Calculations on tetragonal Bi2O11Si4 (P42/m, tetragonal) with HSE06 yield a volume per atom of 16.9 Å³ per atom.
With r2SCAN, we obtain for tetragonal AlMoO4Zn (P-4m2, tetragonal) a bulk modulus B_0 of 219 GPa.
With r²SCAN+rVV10, we obtain for hexagonal AgCs5P2 (P63/mmc, hexagonal) a magnetic moment of 0.00 Bohr magnetons per atom.
Calculations on Fe2VAl (P4/mmm) with r2SCAN yield a bulk modulus B_0 of 239 GPa.